Computed values

According to r2SCAN+D3(BJ), Cu2TeI3Br3 (P1, triclinic) has an average distance between each I atom and its closest neighbour of 2.493 Å.